DFT results

Within r²SCAN+rVV10, the reaction SiCl4(g) + H* → SiCl3* + HCl(g) (exchange with a surface group; the two bonds swap partners) at a surface Ge atom on H-passivated Ge(111) (1.25 nm² cell) is found to have a zero-point energy correction to the activation energy from the adsorbed state of -0.08 eV, a ZPE correction to the transition state energy, referenced to the separated reactants of -0.07 eV, a ΔE_ZPE of adsorption, prior to reaction of 0.01 eV and a zero-point energy correction to the reaction energy from the separated reactants to the separated products of -0.04 eV. The reaction Ge2H6(g) → GeH3* + GeH3* (dissociative adsorption) at two neighbouring rebonded atoms at a step's foot (bare Ge and bare Ge) on Si(001)-(2×1):H surface with SB steps of the rebonded type, bare only at the reaction site (4.73 nm² cell) was studied in r²SCAN+rVV10, where its zero-point energy correction to the activation energy from the adsorbed state equals 0.00 eV, its ZPE correction to the transition state energy, referenced to the separated reactants equals -0.01 eV, its ΔE_ZPE of adsorption, prior to reaction equals 0.00 eV and its ZPE contribution to the overall reaction energy, from the separated reactants to the product equals 0.03 eV. Within r²SCAN+rVV10, the etch step (*NH)(*O)SiF2 + H2O(g) → (*NH)SiF2(OH) + *OH (H2O breaking the Si-O back bond; once the site has reacted with 1 HF) on amorphous Si2N2O with 1.7 NH2, 3.4 OH and 3.4 NH per nm² (at the Si that starts bonded to F at 1.58, F at 1.60, O at 1.62 and N at 1.68 Å, whose 1.62 Å bond breaks, 1.18 nm² cell) (remark: one patch of a glass that a learned potential made; one site of one small amorphous model; the surface is metastable, as it has a lower form) is found to have a ZPE correction to the activation energy from the adsorbed state of -0.10 eV, a zero-point energy correction to the TS energy with respect to the isolated reactants of 0.00 eV and a ΔZPE_ads (before reaction) of 0.1 eV. Within r²SCAN+rVV10, the etch step (*O)3Si(CH3) + H2O(g) → (*O)3Si(OH) + CH4(g) (H2O replacing CH3) on OH-terminated SiO2(101) (α-cristobalite, single silanols, 4.9 OH nm⁻²) (1.63 nm² cell) is found to have a ZPE correction to the activation energy from the adsorbed state of -0.12 eV, a zero-point energy correction to the TS energy with respect to the isolated reactants of -0.02 eV, a ΔZPE_ads (before reaction) of 0.1 eV and a zero-point energy correction to the reaction energy from separated reactants to separated products of 0.03 eV. The etch step (*N)2(*NH)SiCl + HF(g) + HF(g) → (*N)2(*NH)SiF + HCl(g) + HF(g) (HF replacing Cl, with a second HF as the proton's relay) on (0001) surface of β-Si3N4 terminated by Cl (6.0 nm⁻²) and NH (6.0 nm⁻²) (1.50 nm² cell) was studied in r²SCAN+rVV10, where its ZPE correction to the activation energy from the adsorbed state equals -0.01 eV, its zero-point energy correction to the TS energy with respect to the isolated reactants equals 0.11 eV, its ZPE contribution to E_coads of both molecules before reaction equals 0.12 eV and its zero-point energy correction to the reaction energy from separated reactants to separated products equals -0.03 eV. Within r²SCAN+rVV10, the reaction CBr4(g) → CBr3* + Br* (dissociative adsorption; CBr3 goes to the As atom and Br to the Ga atom) at the two atoms of one dimer (bare Ga and bare As) on clean GaAs(001)-c(4×4)α (the dimer is the middle one of its block, 1.28 nm² cell) is found to have a zero-point energy correction to the activation energy from the adsorbed state of -0.02 eV, a ZPE correction to the transition state energy, referenced to the separated reactants of -0.01 eV, a ΔE_ZPE of adsorption, prior to reaction of 0.00 eV and a ZPE contribution to the overall reaction energy, from the separated reactants to the product of 0.01 eV. The ligand transfer F* + TiCl4 → Cl* + TiFCl3, which hands Cl to a top Al atom (originally bonded to 6 F) on 6-fold site of α-AlF3(01-12) (1.92 nm² cell) was studied in r²SCAN+rVV10, where its zero-point correction to the activation barrier from the adsorbed state equals -0.03 eV, its ZPE correction to the transition-state energy (vs. separated reactants) equals 0.02 eV, its zero-point vibrational energy correction to the adsorption energy before reaction equals 0.05 eV and its zero-point energy correction to the reaction energy, from separated reactants to separated products equals -0.01 eV. The etch step *Al + *Cl → AlCl(g) (the Al is an adatom, and takes Cl from the terrace) on Al(111) with 0.9×10¹⁴ cm⁻² Cl adsorbed on the terrace (1.10 nm² cell) was studied in r²SCAN+rVV10 (remark: the saddle may be that of another motion), where its zero-point correction to the activation barrier equals -0.01 eV. The ligand transfer F* + SiCl3(CH3) → Cl* + SiFCl2(CH3), which hands Cl to a top Al atom (originally bonded to 3 O and 3 F) on fluorinated α-Al2O3(0001), with 15.3 F per nm² (1.37 nm² cell) was studied in r²SCAN+rVV10, where its zero-point correction to the activation barrier from the adsorbed state equals -0.01 eV, its ZPE correction to the transition-state energy (vs. separated reactants) equals 0.00 eV and its zero-point vibrational energy correction to the adsorption energy before reaction equals 0.01 eV. Within r²SCAN+rVV10, the reaction NH3(g) + CH3* → NH2* + CH4(g) (exchange with a surface group; the molecule's H atom bonds to the surface group's C atom, and the rest of the molecule stays on the surface) at a surface Sc atom next to Ga on H/GaN(0001), with the reaction site excluded from the H coverage (H on three top atoms in four, a neighbouring Ga bears H, 1.05 nm² cell) is found to have a zero-point energy correction to the activation energy from the adsorbed state of -0.12 eV, a ZPE correction to the transition state energy, referenced to the separated reactants of 0.02 eV, a ΔE_ZPE of adsorption, prior to reaction of 0.14 eV and a zero-point energy correction to the reaction energy from the separated reactants to the separated products of 0.10 eV. Within r²SCAN+rVV10, the reaction Si2H6(g) → SiH3* + SiH3* (dissociative adsorption) at two neighbouring top atoms (bare Si and bare Si) on otherwise H-saturated Si(111) (1.15 nm² cell) is found to have a zero-point energy correction to the activation energy from the adsorbed state of -0.05 eV, a ZPE correction to the transition state energy, referenced to the separated reactants of -0.04 eV, a ΔE_ZPE of adsorption, prior to reaction of 0.01 eV and a ZPE contribution to the overall reaction energy, from the separated reactants to the product of 0.05 eV. The reaction OH* + aniline → NHPh* + H2O (surface group's replacement) on hydroxylated monoclinic HfO2(-111), with 2.3 terminal OH and 2.3 bridging OH per nm² (1.31 nm² cell) was studied in r²SCAN+rVV10, where its zero-point energy correction to the activation energy from the adsorbed state equals -0.09 eV, its ZPE correction to the transition state energy, referenced to the separated reactants equals -0.04 eV, its ΔE_ZPE of adsorption, prior to reaction equals 0.05 eV and its zero-point energy correction to the reaction energy from the separated reactants to the separated products equals -0.11 eV. The etch step *ReO3 + *F → ReO3F(g) (the Re is an adatom, and takes F from the terrace) on Re(0001) with 3.8 F per nm² on its terrace (1.05 nm² cell) was studied in r²SCAN+rVV10 (remark: the saddle covers only part of the step), where its zero-point correction to the activation barrier equals -0.02 eV. The etch step *WOCl + *Cl → WOCl2(g) (the W is an adatom, and takes Cl from the terrace) on W(110) with 5.3×10¹⁴ cm⁻² Cl adsorbed on the terrace (1.13 nm² cell) was studied in r²SCAN+rVV10, where its zero-point correction to the activation barrier equals -0.02 eV. Within r²SCAN+rVV10, the reaction GaH(g) + NH2* → NH(GaH2)* (insertion in a surface bond) at a surface Ga atom on H/GaN(0001), with the reaction site excluded from the H coverage (H on three top atoms in four, a neighbouring Ga bears H, 1.05 nm² cell) (remark: the surface rearranged as it relaxed) is found to have a zero-point energy correction to the activation energy from the adsorbed state of -0.18 eV, a ZPE correction to the transition state energy, referenced to the separated reactants of -0.06 eV, a ΔE_ZPE of adsorption, prior to reaction of 0.13 eV and a ZPE contribution to the overall reaction energy, from the separated reactants to the product of -0.02 eV. Within r²SCAN+rVV10, the etch step SF4(g) → F (on 1 Mg) + SF3 (on 2 Mg and 1 O) (SF4 breaking its S-F bond) on clean MgO(100) surface (1.41 nm² cell) (remark: the path starts from an adduct; the saddle covers only a later part of the step) is found to have a ZPE correction to the activation energy from the adsorbed state of 0.00 eV. The reaction 2 N (adatoms) → N2(g) (desorption of a group V dimer) at two adatoms in neighbouring hollows (bare N and bare N) on clean AlN(0001) with N adatoms (not counting the cost of moving one adatom there from the 2×2 pattern, 1.00 nm² cell) was studied in r²SCAN+rVV10 (remark: its electronic state is in doubt; the saddle covers only part of the step), where its zero-point correction to the activation barrier equals -0.09 eV. The reaction SiH2Cl2(g) → SiHCl2* + H* (dissociative adsorption; SiHCl2 goes to the C atom and H to the Si atom) at the two atoms of one dimer (bare Si and bare C) on clean (001) surface of silicon with 2×1 periodicity (2.36 nm² cell) was studied in r²SCAN+rVV10, where its zero-point energy correction to the activation energy from the adsorbed state equals -0.02 eV, its ZPE correction to the transition state energy, referenced to the separated reactants equals 0.00 eV, its ΔE_ZPE of adsorption, prior to reaction equals 0.01 eV and its ZPE contribution to the overall reaction energy, from the separated reactants to the product equals 0.03 eV. The reaction N-H* + HfCl4 → N-HfCl3* + HCl (first ligand exchange) on TiN(111), with a full layer of NH in the places of the next N (0.93 nm² cell) was studied in r²SCAN+rVV10, where its zero-point energy correction to the activation energy from the adsorbed state equals -0.15 eV, its ZPE correction to the transition state energy, referenced to the separated reactants equals -0.12 eV, its ΔE_ZPE of adsorption, prior to reaction equals 0.03 eV and its zero-point energy correction to the reaction energy from the separated reactants to the separated products equals -0.10 eV. Within r²SCAN+rVV10, the reaction S-H* + SiMe3(NMe2) → S-SiMe3* + HNMe2 (first ligand exchange) on zinc-blende ZnS(110), with one H2S for each top Zn, a third of them split into SH and H (1.22 nm² cell) (remark: the reference surface relaxed to a lower form; the saddle covers only a later part of the step) is found to have a zero point energy correction to the activation barrier from the path's start of -0.01 eV and a ZPE correction to the transition state energy, referenced to the separated reactants of 0.09 eV. The ligand transfer O* + NbF5 → O-NbF4* + F*, which hands F to a top Cu atom (originally bonded to 3 O) on clean CuO(111) (1.39 nm² cell) was studied in r²SCAN+rVV10 (remark: r2SCAN+rVV10 distorts this crystal's cell), where its zero-point correction to the activation barrier from the adsorbed state equals 0.00 eV, its ZPE correction to the transition-state energy (vs. separated reactants) equals 0.02 eV, its zero-point vibrational energy correction to the adsorption energy before reaction equals 0.02 eV and its ZPE(product) − ZPE(separated reactants) equals 0.01 eV. Within r²SCAN+rVV10, the etch step SF6(g) → 3 F (each on 1 Si) + SF3 (near the surface, with no covalent bond to it), where the SF3 is held as a cation (SF6 breaking its S-F bond) on pristine CoSi2(111) with its top three atomic layers stacked Si/Co/Si (1.10 nm² cell) is found to have a zero-point correction to the activation barrier from the adsorbed state of -0.09 eV, a ZPE correction to the transition-state energy (vs. separated reactants) of -0.08 eV, a zero-point vibrational energy correction to the adsorption energy before reaction of 0 eV and a ZPE(product) − ZPE(separated reactants) of -0.09 eV. The reaction Hf(NMe2)4 → Hf(NMe2)3* + NMe2* (dissociative adsorption) on bare β-Ga2O3(010) (1.37 nm² cell) was studied in r²SCAN+rVV10 (remark: the saddle may be that of another motion), where its zero-point energy correction to the activation energy from the adsorbed state equals -0.04 eV and its ZPE correction to the transition state energy, referenced to the separated reactants equals 0.04 eV. The etch step *Ir + *Cl → IrCl(g) (the Ir is an adatom, and takes Cl from the terrace) on Ir(111) with 1.0×10¹⁴ cm⁻² Cl adsorbed on the terrace (1.02 nm² cell) was studied in r²SCAN+rVV10 (remark: the saddle may be that of another motion), where its zero-point correction to the activation barrier equals -0.01 eV. Within r²SCAN+rVV10, the ligand transfer F* + Hacac → acac* + HF, which hands acac to a top Hf atom (originally bonded to 6 F) on amorphous HfF4 (1.39 nm² cell) (remark: one site of one small amorphous model) is found to have a zero-point correction to the activation barrier from the adsorbed state of -0.12 eV, a ZPE correction to the transition-state energy (vs. separated reactants) of -0.08 eV, a zero-point vibrational energy correction to the adsorption energy before reaction of 0.03 eV and a zero-point energy correction to the reaction energy, from separated reactants to separated products of -0.09 eV. The etch step *NbCl2 + *Cl → NbCl3(g) (the Nb is an adatom, and takes Cl from the terrace) on Nb(110) with 3.3 Cl per nm² on its terrace (1.23 nm² cell) was studied in r²SCAN+rVV10, where its zero-point correction to the activation barrier equals -0.02 eV. Within r²SCAN+rVV10, the reaction Ga (second layer) + Ge (top layer) → Ga (top layer) + Ge (second layer) (direct exchange between the top two layers; the two bonded atoms swap places directly, with no adatom or vacancy to help) on clean Ge-terminated Si(001)-(2×1) (2.36 nm² cell) is found to have a zero-point correction to the activation barrier (from an intermediate) of -0.03 eV and a change in the calculated reaction energy on including ZPE of -0.01 eV. Within r²SCAN+rVV10, the reaction Te (adatom) + Si (top layer) → Te (top layer) + Si (adatom) (an adatom's exchange into the top layer) on clean Si(001)-2×1 (2.36 nm² cell) (remark: a structure isn't fully relaxed) is found to have a zero-point correction to the activation barrier of -0.02 eV.